Simulation summary

* B₂H₈Pu (R3̄m, no. 166): DFT-r2SCAN mean vibrational frequency 1051 cm-1, Debye temperature θ_D from the average phonon frequency 2016 K, largest frequency gap in the phonon band structure 1019 cm-1, zero-point energy 195.4 meV atom⁻¹, c_v at 298 K 0.412 J/g·K
* P₂S₆SbTl (P2₁, no. 4): DFT-HSE06 optical dielectric constant 6.30, RI 2.51, double refraction 0.198, below-bandgap Fresnel reflectance 0.185, electronic contribution to the polarizability 37.0 Å³ per formula unit
* ThRu2 (Fd-3m): DFT-r2SCAN Raman shift Δν̃ of the most intense peak 102 cm-1
* BaGe2F6 (C2/c), at 300 K: DFT-r2SCAN κ_L,a 0.75 W/(m·K), lattice contribution to the b-axis thermal conductivity 0.66 W/(m·K), κ_L,c 0.72 W/(m·K)
* AgBr₅CaK₂ (Cmc2₁, no. 36): r2SCAN+rVV10 square root of the a-axis mean-square displacement of K at 298 K 0.163 angstrom, root-mean-square displacement of potassium atoms along b at 298 K 0.168 angstrom, r.m.s. amplitude of thermal vibration of K along the c-axis at T = 298 K 0.206 angstrom, square root of the a-axis mean-square displacement of Ag at 298 K 0.237 angstrom, root-mean-square displacement of silver atoms along b at 298 K 0.351 angstrom, r.m.s. amplitude of thermal vibration of Ag along the c-axis at T = 298 K 0.237 angstrom
* Ruddlesden-Popper F₇K₃Ni₂: r2SCAN+U √⟨u²⟩ per Cartesian component for K at 298 K 0.115 angstrom, √⟨u²⟩ per Cartesian component for Ni at 298 K 0.074 angstrom, √⟨u²⟩ per Cartesian component for F at 298 K 0.114 angstrom
* CdHgMg₂Se₄ (I4̄2m, no. 121): r2SCAN+rVV10 r.m.s. amplitude of thermal vibration of Mg along the c-axis at T = 298 K 0.133 angstrom, Mg RMS displacement ⊥ c at 298 K 0.133 angstrom, r.m.s. amplitude of thermal vibration of Hg along the c-axis at T = 298 K 0.172 angstrom, Hg RMS displacement ⊥ c at 298 K 0.167 angstrom, r.m.s. amplitude of thermal vibration of Cd along the c-axis at T = 298 K 0.148 angstrom, Cd RMS displacement ⊥ c at 298 K 0.143 angstrom
* GeP₄SiZn₂ (I4̄, no. 82): DFT-r2SCAN maximum Pockels coefficient r_max 2.85 pm/V, max. electro-optic FOM (n³r) 90.6 pm/V, largest electro-optic n³r normalised to the permittivity along the field 7.72 pm/V
* Ag₂HgSe₂SiTe₂ (C2, no. 5), hole carriers: HSE06 with spin–orbit coupling thermoelectric power (TEP) at 900 K with doping of 1e+18 per cubic centimetre 591 uV/K, thermoelectric power (TEP) at 900 K with doping of 1e+19 per cubic centimetre 479 uV/K, thermoelectric power (TEP) at 900 K with doping of 1e+20 per cubic centimetre 294 uV/K, thermoelectric power (TEP) at 900 K with doping of 1e+21 per cubic centimetre 137 uV/K
* KScSeTe (R3m, no. 160), evaluated at temperature T = 600 K: r2SCAN+rVV10 frequency below which phonons contribute 50% of κ_L 64 cm-1, frequency below which phonons contribute 90% of κ_L 138 cm-1
* Cu2HgSiTe2S2 (C2), at 300 K: DFT-r2SCAN phonon frequency below which 50% of the heat is carried for a grain size of 100 nm 32 cm-1, phonon frequency below which 90% of the heat is carried for a grain size of 100 nm 84 cm-1
* SrBiO2I (Cmcm), at 300 K: DFT-r2SCAN median MFP of heat-carrying phonons 17 nm, median group velocity of heat-carrying phonons 1.8 km s⁻¹, median lifetime of the phonons responsible for heat conduction 11 ps
* LiO₂Ta (P6₃/mmc, no. 194), hole carriers: HSE06 with spin–orbit coupling thermoelectric power (TEP) at 600 K with doping of 1e+18 per cubic centimetre 542 uV/K, thermoelectric power (TEP) at 600 K with doping of 1e+19 per cubic centimetre 346 uV/K, thermoelectric power (TEP) at 600 K with doping of 1e+20 per cubic centimetre 164 uV/K, thermoelectric power (TEP) at 600 K with doping of 1e+21 per cubic centimetre 67 uV/K
* CrVO3 (R-3): r2SCAN+U r.m.s. amplitude of thermal vibration of Cr along the c-axis at T = 298 K 0.053 angstrom, Cr RMS displacement ⊥ c at 298 K 0.053 angstrom, r.m.s. amplitude of thermal vibration of V along the c-axis at T = 298 K 0.057 angstrom, V RMS displacement ⊥ c at 298 K 0.054 angstrom, r.m.s. amplitude of thermal vibration of O along the c-axis at T = 298 K 0.067 angstrom, O RMS displacement ⊥ c at 298 K 0.064 angstrom
* AsCNb₂ MAX phase (P6₃/mmc, no. 194): DFT-r2SCAN average phonon frequency of the Nb atoms 195 cm-1, average phonon frequency of the C atoms 547 cm-1, average phonon frequency of the As atoms 203 cm-1
* In4AsP3 (P-43m): r2SCAN+rVV10 and r2SCAN maximum squared thickness-shear coupling factor 0.0 %, maximum effective transverse piezoelectric coefficient e_31,f 0.01 C/m², largest energy harvesting figure of merit e_31,f²/ε 0 GPa
* B₄TaY (P6/mmm, no. 191): PBEsol with spin–orbit coupling critical temperature for superconductivity with Coulomb parameter μ* = 0.10 0.00 K, critical temperature for superconductivity with Coulomb parameter μ* = 0.16 0.00 K
* Al₂BaN₄O₄Si₃ (Cmc2₁, no. 36), hole carriers: r2SCAN with spin–orbit coupling thermoelectric power (TEP) at 300 K with doping of 1e+18 per cubic centimetre 680 uV/K, thermoelectric power (TEP) at 300 K with doping of 1e+19 per cubic centimetre 482 uV/K, thermoelectric power (TEP) at 300 K with doping of 1e+20 per cubic centimetre 284 uV/K, thermoelectric power (TEP) at 300 K with doping of 1e+21 per cubic centimetre 98 uV/K
* Mo3Te4S2 (P3m1): r2SCAN+rVV10 (remark: has imaginary modes; without LO-TO splitting) ω_max(Γ) 425 cm-1
* O₅TeZn₂ (C2/c, no. 15): DFT-r2SCAN (remark: without LO-TO splitting) ω_max(Γ) 743 cm-1
* BaO₉Si₃Sr₂ (P1̄, no. 2): DFT-r2SCAN vibrational Helmholtz energy A_vib at 50 K 80 meV atom⁻¹, vibrational Helmholtz energy A_vib at 100 K 78 meV atom⁻¹, vibrational Helmholtz energy A_vib at 200 K 68 meV atom⁻¹, vibrational Helmholtz energy A_vib at 298 K 51 meV atom⁻¹, vibrational Helmholtz energy A_vib at 600 K -34 meV atom⁻¹, vibrational Helmholtz energy A_vib at 1000 K -199 meV atom⁻¹
* ClMoO₄Tm (C2/m, no. 12): DFT-r2SCAN average self-force constant of Tm 189 N/m, average self-force constant of Mo 971 N/m, average self-force constant of O 266 N/m, average self-force constant of Cl 73 N/m
* MgAs2O6 (P-31m), at 300 K: DFT-r2SCAN lattice contribution to the thermal conductivity 20 W/(m·K), lattice thermal conductivity without isotope scattering 20 W/(m·K), lattice thermal conductivity at a crystallite size of 100 nm 13 W/(m·K), lattice thermal diffusivity α_L 7.0 mm²/s, C_V per unit volume 2.80 MJ/(m³ K), heat-capacity-weighted phonon–phonon linewidth in per cent of frequency 0.89
* Cd₃Hg₂S₄Se (I4̄m2, no. 119): r2SCAN+rVV10 calculated band gap E_g 0.49 eV
* F₆FeSnZn (C2, no. 5): r2SCAN+U and HSE06 stiffness coefficient c44 24.2 GPa, stiffness coefficient c55 28.8 GPa, stiffness coefficient c66 20.5 GPa, stiffness coefficient c15 -11.5 GPa, stiffness coefficient c25 4.1 GPa, stiffness coefficient c35 -1.8 GPa
* LiO₂Tb (Pnma, no. 62), conduction-band electrons: DFT-HSE06 thermoelectric power (TEP) at 900 K with doping of 1e+18 per cubic centimetre -705 uV/K, thermoelectric power (TEP) at 900 K with doping of 1e+19 per cubic centimetre -507 uV/K, thermoelectric power (TEP) at 900 K with doping of 1e+20 per cubic centimetre -312 uV/K, thermoelectric power (TEP) at 900 K with doping of 1e+21 per cubic centimetre -141 uV/K
* P₂PtS₆ (C2, no. 5): r2SCAN+rVV10 and r2SCAN ν of the strongest IR band 584 cm-1, intensity of the strongest IR band 431 km/mol, total IR intensity 1866 km/mol, frequency of the highest polar LO mode 601 cm-1
* GaIrMgTi (F4̄3m, no. 216): DFT-r2SCAN average phonon frequency of the Mg atoms 299 cm-1, average phonon frequency of the Ti atoms 237 cm-1, average phonon frequency of the Ir atoms 91 cm-1, average phonon frequency of the Ga atoms 141 cm-1
* Ge₃O₉RbTa (P6̄c2, no. 188): DFT-r2SCAN maximum Pockels coefficient r_max 0.60 pm/V, max. electro-optic FOM (n³r) 3.03 pm/V, largest electro-optic n³r normalised to the permittivity along the field 0.38 pm/V
* Cl₄Cs₂Yb (I4/mmm, no. 139): r2SCAN+rVV10 c_v at 298 K 0.292 J/g·K
* ordered Mg₀.₅Hg₀.₅Se (Pmn2₁, no. 31), hole carriers: r2SCAN with spin–orbit coupling (remark: The undoped crystal's own electrons and holes change the coefficient by 10 μV/K or more up to 10¹⁸ per cm³ at 900 K, and the second set's often at heavier doping and lower temperature too. Those values hang on the gap, and on giving electrons and holes the same relaxation time. r2SCAN usually makes a gap too narrow. HSE06 gives these bands a gap of 1.28 eV) thermoelectric power (TEP) at 300 K with doping of 1e+18 per cubic centimetre 448 uV/K, thermoelectric power (TEP) at 300 K with doping of 1e+19 per cubic centimetre 257 uV/K, thermoelectric power (TEP) at 300 K with doping of 1e+20 per cubic centimetre 107 uV/K, thermoelectric power (TEP) at 300 K with doping of 1e+21 per cubic centimetre 35 uV/K
* SrAl2SiO3N2 (P212121): DFT-r2SCAN (remark: signs depend on the cell's orientation) second-order NLO tensor element d14 -0.77 pm/V